formula & system & method & remark & result \\
\hline
polar orthorhombic Hf0.75Zr0.25O2 (space group 29) with cation-site La at 12.5% and compensating O vacancies on 3.12% of the O sublattice & σ = 0, Hf21Zr7La4O62 SQS (one configuration), monodomain, direction 1 = longest axis, direction 3 = +P defined from the fluorite structure & r²SCAN & not checked against measurements; functionals disagree widely & piezoelectric stress coefficient e33 0.80 C/m2 \\
wurtzite GaN co-doped with Zn (8.33% of cation sites) and Hf (8.33% of cation sites) & (0001) film, 0% biaxial strain, one Ga40Zn4Hf4N48 SQS, single-domain & GGA-PBEsol & not checked against measurements & piezoelectric stress coefficient e33 1.15 C/m2; piezoelectric stress coefficient e31 -0.50 C/m2; piezoelectric stress coefficient e15 -0.28 C/m2; substrate-clamped piezoelectric coefficient (e31,f) -0.87 C/m2 \\
wurtzite GaN with Li on 12.5% of the cation sites and Si on 25% of the cation sites & stress-free, one quasi-random Ga30Si12Li6N48 cell, single domain & r²SCAN & not checked against measurements & piezoelectric stress coefficient e33 0.71 C/m2; piezoelectric stress coefficient e31 -0.34 C/m2; piezoelectric stress coefficient e15 -0.23 C/m2; substrate-clamped piezoelectric coefficient (e31,f) -0.50 C/m2 \\
wurtzite GaN with Y on 16.7% of the cation sites & (0001) film at 0% biaxial strain, one quasi-random Ga40Y8N48 cell, single domain & GGA-PBEsol & not checked against measurements & piezoelectric stress coefficient e33 1.35 C/m2; piezoelectric stress coefficient e31 -0.57 C/m2; piezoelectric stress coefficient e15 -0.34 C/m2; substrate-clamped piezoelectric coefficient (e31,f) -1.13 C/m2 \\
polar orthorhombic (Pca21) Hf0.5Zr0.5O2 with Y on 6.25% of the cation sites and Ta on 6.25% of the cation sites & stress-free, one quasi-random Hf14Zr14Y2Ta2O64 cell, single domain, axis 1 the long one and 3 along the polarization as counted from fluorite & r2SCAN+rVV10 & not checked against measurements & piezoelectric stress coefficient e33 -1.55 C/m2; piezoelectric stress coefficient e31 -1.68 C/m2; piezoelectric stress coefficient e32 -1.63 C/m2; piezoelectric stress coefficient e15 -0.24 C/m2; piezoelectric stress coefficient e24 0.70 C/m2 \\
Gd–Ga co-doped polar o-phase Hf0.5Zr0.5O2 (Pca2_1) with Gd on 6.25% and Ga on 6.25% of cation sites, compensated by vacancies on 3.12% of O sites & σ = 0, Hf14Zr14Gd2Ga2O62 SQS (one configuration), monodomain, direction 1 = longest axis, direction 3 = +P defined from the fluorite structure & DFT-LDA & not checked against measurements & piezoelectric stress coefficient e33 -1.48 C/m2; piezoelectric stress coefficient e31 -0.09 C/m2; piezoelectric stress coefficient e32 -1.15 C/m2; piezoelectric stress coefficient e15 0.08 C/m2; piezoelectric stress coefficient e24 0.82 C/m2 \\
wurtzite-type GaN containing Ti at 12.5% of cation sites and charge-balancing cation vacancies at 4.17% of cation sites & σ = 0, monodomain, single SQS configuration, Ga40Ti6N48 & DFT-LDA & not checked against measurements & piezoelectric stress coefficient e33 1.02 C/m2; piezoelectric stress coefficient e31 -0.36 C/m2; piezoelectric stress coefficient e15 -0.26 C/m2; substrate-clamped piezoelectric coefficient (e31,f) -0.69 C/m2 \\
wurtzite GaN co-doped with Be (8.33% of cation sites) and Zr (8.33% of cation sites) & σ = 0, monodomain, single SQS configuration, Ga40Be4Zr4N48 & r2SCAN+rVV10 & not checked against measurements & piezoelectric stress coefficient e33 1.05 C/m2; piezoelectric stress coefficient e31 -0.45 C/m2; piezoelectric stress coefficient e15 -0.28 C/m2; substrate-clamped piezoelectric coefficient (e31,f) -0.78 C/m2 \\
wurtzite GaN co-doped with Be (25% of cation sites) and Sn (25% of cation sites) & σ = 0, monodomain, single SQS configuration, Ga24Be12Sn12N48 & r2SCAN+rVV10 & not checked against measurements & piezoelectric stress coefficient e33 1.11 C/m2; piezoelectric stress coefficient e31 -0.46 C/m2; piezoelectric stress coefficient e15 -0.24 C/m2; substrate-clamped piezoelectric coefficient (e31,f) -0.79 C/m2 \\
wurtzite AlN co-doped with Mg (4.17% of cation sites) and V (2.08% of cation sites) & σ = 0, monodomain, single SQS configuration, Al45Mg2VN48 & GGA-PBEsol & not checked against measurements & piezoelectric stress coefficient e33 1.64 C/m2; piezoelectric stress coefficient e31 -0.63 C/m2; piezoelectric stress coefficient e15 -0.32 C/m2; substrate-clamped piezoelectric coefficient (e31,f) -1.17 C/m2 \\
wurtzite AlN with B on 8.33% of the cation sites and Y on 8.33% of the cation sites & stress-free, one quasi-random Al40B4Y4N48 cell, single domain & GGA-PBEsol & not checked against measurements & piezoelectric stress coefficient e33 1.84 C/m2; piezoelectric stress coefficient e31 -0.29 C/m2; piezoelectric stress coefficient e15 -0.30 C/m2; substrate-clamped piezoelectric coefficient (e31,f) -0.98 C/m2 \\
wurtzite-structure Al0.75Sc0.25N with 8.33% of its cation sites occupied by B & (0001) film, +3% biaxial strain, one Al32Sc12B4N48 SQS, single-domain & GGA-PBEsol & not checked against measurements & piezoelectric stress coefficient e33 3.45 C/m2; piezoelectric stress coefficient e31 -0.52 C/m2; piezoelectric stress coefficient e15 -0.08 C/m2; substrate-clamped piezoelectric coefficient (e31,f) -3.13 C/m2 \\
polar orthorhombic (Pca21) HfO2 with Sc on 6.25% of the cation sites and compensating vacancies on 1.56% of the O sites & (001) film at -3% biaxial strain, one quasi-random Hf30Sc2O63 cell, single domain, axis 1 the long one and 3 along the polarization as counted from fluorite & DFT-LDA & not checked against measurements & piezoelectric stress coefficient e33 -0.50 C/m2; piezoelectric stress coefficient e31 -0.36 C/m2; piezoelectric stress coefficient e32 -1.50 C/m2; piezoelectric stress coefficient e15 0.11 C/m2; piezoelectric stress coefficient e24 0.91 C/m2 \\
cation-substituted wurtzite AlN with 25 Mg and 25 Hf atoms per 100 cation sites and all dopants in every other cation layer perpendicular to the c axis & no external stress, supercell composition Al24Mg12Hf12N48, one polar domain & DFT-LDA & not checked against measurements & piezoelectric stress coefficient e33 2.32 C/m2; piezoelectric stress coefficient e31 -0.59 C/m2; piezoelectric stress coefficient e15 -0.37 C/m2; substrate-clamped piezoelectric coefficient (e31,f) -2.18 C/m2 \\
wurtzite AlN co-doped with Ca (16.7% of cation sites) and Zr (16.7% of cation sites) & (0001) film, +2% biaxial strain, one Al32Ca8Zr8N48 SQS, single-domain & r²SCAN & not checked against measurements & piezoelectric stress coefficient e33 2.14 C/m2; piezoelectric stress coefficient e31 -0.53 C/m2; piezoelectric stress coefficient e15 -0.17 C/m2; substrate-clamped piezoelectric coefficient (e31,f) -1.74 C/m2 \\
polar orthorhombic ZrO2 (space group 29) with cation-site Y at 12.5% and compensating O vacancies on 3.12% of the O sublattice & (001) thin film under +2% epitaxial strain, equal biaxial, one Zr28Y4O62 SQS supercell, single-domain, Cartesian 1 along the longest lattice vector of the polar cell, 3 along +P with fluorite as the zero of polarization & DFT-LDA & not checked against measurements; a more distorted form of the stress-free polar phase is lower & piezoelectric stress coefficient e33 -1.77 C/m2; piezoelectric stress coefficient e31 -1.02 C/m2; piezoelectric stress coefficient e32 -1.23 C/m2; piezoelectric stress coefficient e15 -0.14 C/m2; piezoelectric stress coefficient e24 0.64 C/m2 \\